Simulation summary

compound & space group & functional & result & observed \\
\hline
Ca2PdTiO6 & P21/m & HSE06 & calculated least direct gap 2.04 eV & - \\
Rb3AgO & Pm-3m & HSE06 & calculated least direct gap 1.07 eV & - \\
HgZnSe2 & P-4m2 & r2SCANh & calculated least direct gap 0.88 eV; density 6.83 g/cm³ & - \\
KNa2Cu3P2 & R-3m & HSE06 & calculated least direct gap 1.28 eV & - \\
TaCO4 & Cmmm & r2SCAN+rVV10 & calculated least direct gap 3.77 eV & - \\
Li2BaTiTe4 & I-42m & HSE06 & calculated least direct gap 1.68 eV & - \\
K3Nb3O6(BO3)2 & P31m & HSE06 & calculated least direct gap 3.88 eV & - \\
Cs2K5O2I3 & I4/mmm & r2SCAN+rVV10 & calculated least direct gap 1.74 eV & - \\
Cs2PbCl2F2 & I4/mmm & HSE06 & calculated least direct gap 4.36 eV & - \\
KAg(CN)2 & P-31c & HSE06 & calculated least direct gap 4.34 eV; density 2.27 g/cm³; energy above competing phases 183 meV/atom & density = 2.36 g/cm³ \\
RbHgGeF6 & I4/mmm & HSE06 & calculated least direct gap 5.07 eV; density 2.32 g/cm³ & - \\
PbTiO3 & R3m & HSE06 & calculated least direct gap 3.48 eV & - \\
NaInO2 & R-3m & HSE06 & calculated least direct gap 3.67 eV & band gap = 3.9 eV (powder) \\
Cu2BeSiSe4 & I-42m & HSE06 & calculated least direct gap 1.75 eV & - \\
Rb2RhInH6 & Fm-3m & HSE06 & calculated least direct gap 1.47 eV & - \\
TlAgHfTe3 & P21/m & PBEsol & calculated least direct gap 0.42 eV & - \\